compound & symmetry & system & functional & G₀W₀ quasiparticle gap opening relative to HSE06 [eV] \\
\hline
NaAgF2 & R-3m & - & derived from G₀W₀@HSE06 & 1.86 \\
Cs2Ba2Te3 & I4/mmm & - & derived from G₀W₀@HSE06 & 0.89 \\
Ag₂Cu(SO₄)F₂ & Cm & start: HSE06 & derived from spin-polarised G₀W₀@HSE06 & 1.94 \\
MgPdW₂O₈ & P4₂/mmc & start: HSE06 & derived from G₀W₀@HSE06 & 1.60 \\
ZnTe & R3̄ & start: HSE06 & derived from G₀W₀@HSE06 & 0.62 \\
Rb₇Si₂O₇(NO₃) & R3 & start: HSE06 & derived from G₀W₀@HSE06 & 2.53 \\
NaCd₂InS₄ & R32 & start: HSE06 & derived from G₀W₀@HSE06 & 0.93 \\
Mg₂ZnO₃ & Cmc2₁ & - & derived from G₀W₀@HSE06 & 1.47 \\
chalcopyrite CdSiAs₂ & I4̄2d & - & derived from G₀W₀@HSE06 & 0.23 \\
ordered RbSe₀.₂₅S₀.₇₅ & Cmmm & start: HSE06 & derived from G₀W₀@HSE06 & 1.64 \\
PbMgCd₄O₂(OH)₆F₄ & Pm & - & derived from G₀W₀@HSE06 & 1.31 \\
K₂ZnO(O₂) & Cmc2₁ & - & derived from G₀W₀@HSE06 & 1.65 \\
K₈Pb₂O₇(O₂) & P1 & - & derived from G₀W₀@HSE06 & 1.63 \\
CsK4BaMg8Ga8(NO)F48·2H2O & P1 & start: HSE06 & derived from G₀W₀@HSE06 & 4.10 \\
As7TeO20 & C2 & start: HSE06 & derived from G₀W₀@HSE06 & 0.96 \\
Ag₄Hg₃Sn₂Se₉ & P1 & - & derived from G₀W₀@HSE06 & 0.26 \\
Cs₁₀MoAs₁₄O₃SI₂ & P1 & start: HSE06 & derived from G₀W₀@HSE06 & 1.13 \\
In3As5F12 & Cc & start: HSE06 & derived from G₀W₀@HSE06 & 1.69 \\
Na₄CdOF₄ & P4/nmm & - & derived from G₀W₀@HSE06 & 1.12 \\
Ag₂RuCO₂F₆ & P1̄ & start: HSE06 & derived from spin-polarised G₀W₀@HSE06 & 1.97 \\
K2CdO(O2) & Cc & - & derived from G₀W₀@HSE06 & 1.46 \\
K₁₂BiInSn₄O₁₈ & Cm & start: HSE06 & derived from G₀W₀@HSE06 & 1.40 \\
HgZnF4 & C2/c & - & derived from G₀W₀@HSE06 & 1.79 \\
K₂Ba₂OTe₂ & I4/mmm & - & derived from G₀W₀@HSE06 & 1.08 \\
Cs₉MgAs₈Cl₇ & P4̄2m & start: HSE06 & derived from G₀W₀@HSE06 & 1.03 \\
Na2ZnSnO4 & I-42m & - & derived from G₀W₀@HSE06 & 1.31 \\
ordered AgHg₀.₅Zn₀.₅Br₂ & I4̄2m & - & derived from G₀W₀@HSE06 & 1.29 \\
Pt₈ReO₄(PO₄)(SO₄)₆ & P4̄ & start: HSE06 & derived from G₀W₀@HSE06 & 1.27 \\
Ga₂Te₅ & I4/m & - & derived from G₀W₀@HSE06 & 0.22 \\
Sc4Ge4NO2F27 & Pm & start: HSE06 & derived from G₀W₀@HSE06 & 3.12 \\
Na₂Cd₃S₆ & P4̄m2 & start: HSE06 & derived from G₀W₀@HSE06 & 0.84 \\
Cs₉TaAs₈I₆ & P4 & start: HSE06 & derived from G₀W₀@HSE06 & 0.86 \\